Computed values

| Compound | Case | Theory | Remark | Change in work function on coating [eV] |
|---|---|---|---|---|
| bare Cu(111) surface | ordered monolayer of C6H6O (R-OH → RO* + ½ H2, R = phenyl), areal density 5.21 nm⁻², 2-molecule supercell | BEEF-vdW on rev-vdW-DF2 geometries | this kind of calculation missed its lab check; such changes were mostly too negative | -0.82 |